Computed values

| Crystal | Symmetry | Theory | Formation energy [eV/atom] |
|---|---|---|---|
| Na$_{6}$O(SeO$_{4}$)$_{2}$ | Fm$\bar{3}$m | r2SCAN meta-GGA | -1.48 |
| Hf$_{2}$ZrSe$_{6}$ | P$\bar{3}$m1 | r2SCAN+D4 | -1.55 |
| Cu15B16HSe31S | P1 | r2SCANh | -0.23 |
| PbGd8O13 | R-3m | r2SCAN meta-GGA | -3.44 |